DFT results

orthorhombic IrWO5 in Amm2, No. 38, +1% [010] uniaxial strain by PET-MAD-S 1.6 (machine-learned potential) → V/N 13.1 Å^3/atom